First-principles data

| compound | space group | method | real part of the dielectric function at 633 nm | Im(ε) at 633 nm |
|---|---|---|---|---|
| Ag1 Cu1 Hf1 Zn1 | F-43m, No. 216 | DFT (r2SCAN) | -6.3 | 12 |
| Ti8Au2C3N3 | P-3m1 | DFT (r2SCAN) | -0.88 | 18 |
| Bi2 Ca2 Pd1 | C2/m, No. 12 | r²SCAN+rVV10 | 1.7 | 8.7 |
| Mg6PdPt5 | Cmmm | DFT (r2SCAN) | -11 | 16 |
| Ga8 Sc2 Zn1 | P4/mmm, No. 123 | DFT (r2SCAN) | -14 | 33 |
| C3 La2 Mo1 W1 | Cm, No. 8 | DFT (r2SCAN) | -0.59 | 14 |
| Ag1 Se2 Te1 | Pmn21, No. 31 | r²SCAN+rVV10 | 8.5 | 6.5 |
| Fe1 Ni1 Rh1 V1 | Pmmm, No. 47 | DFT (r2SCAN) | 3.9 | 52 |
| Ga1 Ir1 | P213, No. 198 | DFT (r2SCAN) | 4.1 | 21 |
| Ca3Pd2Bi3 | Cmcm | r²SCAN+rVV10 | 4.0 | 15 |
| Br4 I2 Rb1 | Fddd, No. 70 | r²SCAN+rVV10 | 4.6 | 2.7 |
| Al1 Co3 | Fm-3m, No. 225 | DFT (r2SCAN) | -18 | 15 |